First-principles data

We ran B3LYP-D4/C-PCM with 12 explicit outer waters on the aqueous species Co(CN)(H2O)5⁺ (octahedral, quartet, ligand bound by 1 C; ligand, in any protonation state: cyanide) and found that its average distance between Co and the ligand's coordinating C is 2.094 angstrom, its mean Co–O(aqua) distance is 2.168 angstrom, its no. of H-bonds donated to outer H₂O is 10 and its number of H-bonds accepted by the solute from the outer waters is 6.